Simulation summary

Crystal, System, Theory, Remark, Result
"loss of one Cl atom from adsorbed MoCl5 to the Mo(110) surface, leaving MoCl4* and Cl*, at an oxygen precoverage of 10.7 atoms per nm²", slab cell with a surface area of 1.12 nm², harmonic transition-state theory on optB88-vdW//rev-vdW-DF2, "the same calculation in rev-vdW-DF2 missed its lab check on clean surfaces' barriers; the layer rearranges into a higher form than its reference, and a lower one may exist; it may split as it lands; the layer has a lower arrangement that the search missed; further bonds break past the saddle", log10 of the forward rate constant in s⁻¹ (200 °C) 6.6; log10 of the forward rate constant in s⁻¹ (300 °C) 7.7; log10 of the forward rate constant in s⁻¹ (400 °C) 8.5
cadmium-doped wurtzite ZnO (4.17% of cation sites), "0 GPa, Zn46Cd2O48 quasirandom supercell, single configuration", r²SCAN+rVV10, -, volume per cation site 23.72 Å³; c/a ratio 1.610; mean internal parameter u 0.3798
(2×1) reconstruction of clean Si(001), "band of the antisymmetric Si-Cl stretch of Cl bonded to Si (one mode per cell) at the reacting site after the step SiH2Cl2(g) → SiHCl2* + H* (at the two atoms of one dimer (bare Si and bare Ge)), 2.4 nm² per periodic cell", rev-vdW-DF2, the product may have lower forms, mean length of the stretching bonds 2.069 Å
"(0001) surface of fluorinated α-Al2O3, 10.2 F atoms/nm²", "reaction Al(CH3)2* + F* + CH4(g) → Al(CH3)3* + HF(g) at a top Al atom (originally bonded to 3 F and 3 O), rebuilt surface geometry, in-plane cell area 1.37 nm²", r²SCAN+rVV10, "not checked against measurements; a state may be metastable; the starting site has a lower form; the surface has many rebuilt forms, and lower ones may exist", reaction energy of the ligand's uptake 2.24 eV
amorphous InGaZnO4 (a-InGaZnO4), "H atom (neighbours In at 1.89 Å (which has 5 O), In at 2.01 Å (4 O); nearest O at 2.58 and 2.60 Å) at an O vacancy holding two H (charge 0; as two H on metals; the missing O was bonded to 3 In and 1 Zn; nearest metals Zn at 1.9 Å, In at 2.2 Å, In at 2.2 Å, In at 2.3 Å and Zn at 3.0 Å)", LAK on r²SCAN geometries, "such values missed their lab check, which had only other elements; a learned potential made the glass", quadrupole coupling C_Q of ²H 0.055 MHz; field-gradient asymmetry η 0.17
c-C(CH2CH3)(O)CHCHCHCHCH/Ru(0001), -, r²SCAN+rVV10//rev-vdW-DF2, the same calculation in rev-vdW-DF2 missed its lab check, "formation energy (against CH4(g), H2O(g) and H2(g)) 6.34 eV"
clean Si-Co-Si trilayer-terminated CoSi2(111), "F atom (in BF2; bonded to B; one of 2 alike) of reacted BF3 (split into BF2 (on Co) and F (on Si)), surface concentration Γ = 0.91 nm⁻²", r²SCAN ΔSCF on r²SCAN+rVV10 geometries, not checked against measurements; other products may be lower, "core-level F 1s binding-energy shift (relative to F bonded to B in gaseous BF3, after adding the adsorbate-free surface's work function) -4.07 eV; initial-state part of the F 1s shift (relative to F bonded to B in gaseous BF3, after adding the adsorbate-free surface's work function) -0.67 eV; final-state (screening) part of the F 1s shift (relative to F bonded to B in gaseous BF3, after adding the adsorbate-free surface's work function) -3.40 eV"
RuCpEt(CO)2 adsorbed on amorphous HfO2 with 6.7 OH per nm², "molecular adsorption, coverage 0.84 nm⁻²", r²SCAN+rVV10, "one small patch, and a learned potential made the glass", net Bader charge on the adsorbate -0.02 e; vacuum level shift on adsorption 0.20 eV
periodic stack of TiO2 and SiO2 (101) layers sharing one rutile lattice, "1 and 1 cation planes in turn, stress-free, space group P21, the ideal rutile cell's axes, single domain at 0 K and fixed strain", PBEsol, "the same calculation in r2SCAN+rVV10 missed its lab check; the cell is polar, so this may be a frozen ferroelectric's response; undoped rutile TiO2 comes out much too soft", permittivity between fields of ±1 MV/cm (normal to the layers) 33.4; polarization induced by 1 MV/cm (normal to the layers) 2.86 μC/cm²; energy density stored at 1 MV/cm (normal to the layers) 1.44 J/cm³
α-GaN, "Ge(N), total magnetic moment 2 μB for q = +1 and 1 μB for q = 0", r2SCAN, such values missed their lab check, "relaxation energy (charge +1, from the geometry of charge 0) 0.45 eV; Huang Rhys factor (charge +1, from the geometry of charge 0) 11; effective phonon energy (charge +1, along the +1/0 configuration coordinate) 32 meV; relaxation energy (charge 0, from the geometry of charge +1) 0.50 eV; Huang Rhys factor (charge 0, from the geometry of charge +1) 12; effective phonon energy (charge 0, along the +1/0 configuration coordinate) 34 meV"
"thallium interstitial in hydrogenated silicon nitride glass (SiN:H), 20 at.% hydrogen", "+1 charge state, average over supercells", HSE06 on r²SCAN geometries, not checked against measurements; the glass is a bond-switching model; the guest binds to a flaw of the glass in some cells, barrier to migrate 10 Å from its lowest site 2.63 eV
sinoite (Si2N2O), "Ti(Si), charge -1, spin 1/2, about C1 symmetry, nucleus: Si with 1 O at 1.64 Å and 3 N at 1.67 to 1.75 Å, 2.99 Å from the atom with the most spin", DD-PBE0 on HSE06 geometries, -, net spin on the atom (in its Voronoi cell) 0.005 electrons
"N-doped amorphous In-Zn-O (one N_O, In:Zn = 2:1)", "site: O, original first shell: 3 In at 2.11/2.14/2.16 Å + 1 Zn at 2.39 Å", HISS, "a learned potential made the glass; not checked against measurements, and a related check on crystals missed; a single hole may be bound too weakly; one site in one model", effective correlation energy U 0.63 eV
otherwise hydrogen-terminated Ge(110) surface, "reaction Cl* + H* → HCl(g) (recombinative desorption) at two bonded surface atoms (Ge-Cl and Sn-H), in-plane supercell area 1.36 nm²", RPBE//r²SCAN+rVV10, r2SCAN+rVV10 missed its lab check on barriers, activation barrier 1.54 eV; reverse barrier (from the adsorbed products) 0.53 eV
amorphous Ta2O5 with 4.7 OH per nm², "ethanol adsorbed, 1.27 nm² cell", transition-state theory on rev-vdW-DF2//r²SCAN+rVV10, not checked against measurements; one patch of a glass that a learned potential made; the slab has a lower form, Arrhenius activation energy of molecular desorption (250 °C) 0.93 eV; log10 of the rate constant of molecular desorption in s⁻¹ (150 °C) 6.0; log10 of the rate constant of molecular desorption in s⁻¹ (250 °C) 8.1; log10 of the rate constant of molecular desorption in s⁻¹ (350 °C) 9.6; log10 of the rate constant of molecular desorption in s⁻¹ (450 °C) 10.6
non-crystalline SiO2 with 4.1 surface OH groups per square nanometer, "reaction O-H* + Ru(chd)(CO)3 → O-Ru(CO)3(chd·H)* (Ru(chd)(CO)3 = tricarbonyl(1,3-cyclohexadiene)ruthenium) at a full inhibitor layer of (dimethylamino)trimethylsilane (bound by SiMe3(NMe2) + H* → SiC3H9* + C2H7N; 2.8 per nm²), cell footprint 1.45 nm², gas pressure set to 10 Pa", transition-state theory on r²SCAN+rVV10, "not checked against measurements; from a constrained structure, not a true saddle; one patch of a glass that a learned potential made; the slab has a lower form; with estimated vibrations", log10 of the prefactor of the reaction from the adsorbed state in s⁻¹ (250 °C) 12.5; log10 of the rate constant of the reaction from the adsorbed state in s⁻¹ (250 °C) -31.3